DFT results

formula	space group	system	functional	remark	result
MoSeTe	P6̄m2, hexagonal	substitutional Sb impurity at the Te site, 1 in 8	optB88-vdW	doubtful: it includes the strain energy of another functional's geometry	ΔE_sub 1.03 eV
BiSbSTe₂	R3m, rhombohedral	free-standing 2D crystal, 1 layer	HSE	doubtful: the step to a band edge, which was taken from another method's bands, may not hold here	computed minimum direct band gap 1.756 eV
W₃Mo₂Si₁₀	C2/m, monoclinic	neutral Si vacancy (next to 1 Mo, 5 Si and 4 W), 30-atom cell, from the pure elements	GGA-PBEsol	-	E_form 3.11 eV
Pt₃SSe₃Te₂	P3m1, trigonal	neutral Pt vacancy (next to 6 Se), 36-atom cell, from the pure elements	GGA-PBE	doubtful: it includes the strain energy of another functional's geometry	E_form 2.45 eV